First-principles data

Compound  System  Method  Remark  Lower estimate of log10 of the relative uptake rate, Pt(111) vs. SiO2, at T = 150 °C  Lower estimate of log10 of the relative uptake rate, Pt(111) vs. SiO2, at T = 250 °C  Upper bound for the uptake rate on Pt(111) relative to that on SiO2, as log10, at 150 °C  Upper bound for the uptake rate on Pt(111) relative to that on SiO2, as log10, at 250 °C
clean Pt(111) compared with amorphous SiO2 with an OH density of 4.1 nm⁻²  initial uptake of tricarbonyl(trimethylenemethane)ruthenium after the inhibitor (dimethylamino)trimethylsilane (100 Pa; a full layer wherever it stays), precursor pressure of 10 Pa  transition-state theory on r2SCAN+rVV10 (no better than guessing on published processes)  this method missed its lab check on sticking probabilities; first steps on ideal surfaces, not a film's selectivity; one patch of a glass that a learned potential made; the limits are for a further step that takes 1 s or no time; the reference surface relaxed to a lower form; the slab has a lower form; this approach missed its lab check on selectivity; uptake on Pt(111) is rough; uptake on SiO2 is rough  23.4  18.9  27.0  23.8